crystal, symmetry, case, method, theoretical band gap [eV], measured
Al5GaN3P3, #8, "biaxial ε∥ = -1%, (001) plane", PBE0@PBE, 1.68, -
ScInN2, #156, -, GLLB-SC, 2.66, -
Mg2PH, #187, at 6 GPa, TPSS, 1.37, -
NbHf2TiO8, #47, "ε_biax = +2.4% in the (100) plane, all other strains zero", SCAN, 0.00, -
β-PdBi2, -, -1.2% [110] uniaxial strain, LDA (VWN), 0.00, "unstrained PdBi2 (β, I4/mmm): band gap = 0 eV (a metal, no gap)"
AlGaSe3, #8, -, HSE06@PBE, 1.35, -
ZnCd3Te4, #8, "biaxial ε∥ = +3%, (001) plane", HSE06@PBE, 1.22, -
MnO2, P42nm, +0.5% uniaxial strain along [110], PBE0, 3.01, "unstrained MnO2 (β, P42/mnm): band gap = 0.26 eV"
Al2Ni7Si2, #187, -, DFT-LDA, 0.00, -
In2Os2O7, Fd-3m, on the lattice of Bi2Os2O7, SCAN, 0.00, -
Zn2HgSeTe2, #156, "ε_biax = +4.5% in the (10-10) plane, all other strains zero", r²SCANh, 0.64, -
hexagonal lanthanum(III) oxide, #164, "ε_biax = +1.6% in the (0001) plane, all other strains zero", HSE06@PBE, 5.63, unstrained La2O3 (P-3m1): band gap = 6.0 eV
ZrHfGe2O8, #82, -0.5% [110] uniaxial strain, DFT (PBE), 3.91, -
AlBN2, #164, -, PBE+D3(BJ), 2.10, -
Al3Ge, P63/mmc, on the lattice of Ga3Ge, DFT (PBEsol), 0.00, -
Al2PAs, #160, -, DFT (PBE), 1.42, -